DFT results

Cd4ZnS5, (010) film, about 10 Å thick ({110} on the underlying cubic axes), with Se for the outermost S by r2SCAN => ionisation energy 5.8 eV
In$_{7}$GaSe$_{8}$ (indium gallium selenide), sheet by PBEsol (remark: doubtful) => ionisation energy 6.0 eV
MgGa$_{2}$GeO$_{6}$(110) slab (C2/c), 12.9 Å thick by HSE06 => ionisation energy 8.5 eV
CoSb$_{2}$O$_{3}$Br$_{2}$, sheet by r2SCAN+rVV10 => ionisation energy 5.7 eV
AgIn$_{2}$PSe$_{2}$(100) slab (I-4m2), 4.2 Å thick by r2SCAN => ionisation energy 4.7 eV
Yb2OS2 (P21/c), (010) surface, 6.7 Å film by PBEsol (remark: 4f levels left out) => ionisation energy 6.0 eV
Ga$_{4}$SiO$_{8}$(001) slab (C2/m), 7.5 Å thick by HISS => ionisation energy 8.5 eV
Sb$_{4}$SeTe$_{5}$ (P2/m), sheet, number of layers: 1 by r2SCAN+rVV10 => ionisation energy 5.0 eV
Sn$_{2}$GeSi(001) slab (P2$_{1}$/m), H-capped slab of thickness 7.0 Å by TASK => ionisation energy 4.8 eV
Na$_{2}$PdCl$_{6}$ (sodium palladium chloride) (R-3), sheet, number of layers: 1 by LDA => ionisation energy 7.9 eV
Ca5S4Se (C2/m), (110) surface, 7.6 Å film by HSE06 => ionisation energy 5.2 eV
SrAlSiH(11-20) slab (P3m1), 16.8 Å thick by HSEsol => ionisation energy 4.4 eV